First-principles data

Formula & System & Theory & Remark & Reaction energy from separated reactants to separated products [eV] \\
\hline
N dangling bond (backed by three Ga) near the interface of Al$_2$O$_3$ on GaN(0001) & 1.1 Å into the GaN from interface 2, the N face, (000-1), of GaN against Al2O3, total charge 0, reaction: N• + H2 → N-H + H & LC-ωPBE & one path at one site in one model; the dangling bond's spin starts on another atom; not checked against measurements & -0.38 \\
a Ga dangling bond (backed by two As and one O) near the interface of Al2O3 on cation-terminated In0.5Ga0.5As(001) & 0.5 Å into the In0.5Ga0.5As from interface 2, the lower cation-terminated (001) face of In0.5Ga0.5As against Al2O3, total charge 0, reaction: Ga• + H2 → Ga-H + H & r2SCAN+rVV10 & one path at one site in one model; not checked against measurements & 1.62 \\
a Ge dangling bond (backed by three Ge) near the interface of Al2O3 on Ge(001) & 0.6 Å into the Ge from interface 2, the lower (001) face of Ge against Al2O3, total charge 0, reaction: Ge• + H2 → Ge-H + H & HSE06 hybrid DFT & one path at one site in one model; an end point may not be fully relaxed; not checked against measurements & 1.55 \\